1. CrTi6C4Al (space group P-6m2), (0001) biaxial strain, ε∥ = +1%, ε⊥ = 0: PBE average nearest-neighbor distance 2.239 angstrom, shortest bond length from Cr to its first coordination sphere 2.826 angstrom, longest Cr–X distance (X = first-shell neighbor) 3.089 angstrom
2. TlAlO2 (space group Fd-3m), in the unit cell of KAlO2: PBE average nearest-neighbor distance 2.148 angstrom, average of the 20 shortest interatomic distances from the Tl site 3.407 angstrom
3. W2IrCu (space group Pmm2), in the unit cell of W2IrPt: PBE average nearest-neighbor distance 2.758 angstrom, average of the 12 shortest interatomic distances from the Cu site 2.781 angstrom
4. LiMgPt4 (space group P-6), (0001) biaxial strain, ε∥ = +3.6%, ε⊥ = 0: PBEsol average nearest-neighbor distance 2.789 angstrom, shortest bond length from Mg to its first coordination sphere 2.806 angstrom, longest Mg–X distance (X = first-shell neighbor) 2.835 angstrom
5. CsInMoS4 (space group F-43m), on the lattice of CsLiMoS4: r²SCAN average nearest-neighbor distance 2.501 angstrom, average of the 4 shortest interatomic distances from the In site 2.345 angstrom
6. Au4PbSiP2Bi2 (space group Amm2), in the unit cell of Au4PbSiP2Sb2: PBEsol average nearest-neighbor distance 2.392 angstrom, average of the 6 shortest interatomic distances from the Bi site 2.751 angstrom
7. InSb3Te6, sheet: PBE average nearest-neighbor distance 3.011 angstrom, thickness between the outermost atoms 7.351 angstrom, a-axis length 4.319 angstrom, lattice parameter b 7.440 angstrom, average of the 6 shortest interatomic distances from the In site 3.053 angstrom
8. HfSi2C3 (space group P63mc), in the unit cell of TiSi2C3: PBE average nearest-neighbor distance 1.893 angstrom, average of the 4 shortest interatomic distances from the Hf site 2.076 angstrom
9. SnSi3 (space group R3m), under uniaxial strain of +1.5% in the [11-20] direction, other dimensions fixed: PBEsol average nearest-neighbor distance 2.417 angstrom, shortest bond length from Si to its first coordination sphere 2.348 angstrom, longest Si–X distance (X = first-shell neighbor) 2.602 angstrom
10. SnMoS4, sheet: PBE average nearest-neighbor distance 2.480 angstrom, thickness between the outermost atoms 3.289 angstrom, a-axis length 3.395 angstrom, lattice parameter b 11.94 angstrom, average of the 6 shortest interatomic distances from the Sn site 2.618 angstrom
11. CuSn4AuBi4 (space group C2), (001) biaxial strain, ε∥ = +2.4%, ε⊥ = 0: PBE average nearest-neighbor distance 2.907 angstrom, shortest bond length from Sn to its first coordination sphere 2.788 angstrom, longest Sn–X distance (X = first-shell neighbor) 3.462 angstrom
12. HfNb3Si4 (space group Pm), under uniaxial strain of +2.4% in the [100] direction, other dimensions fixed: PBE average nearest-neighbor distance 2.552 angstrom, shortest bond length from Hf to its first coordination sphere 2.688 angstrom, longest Hf–X distance (X = first-shell neighbor) 2.877 angstrom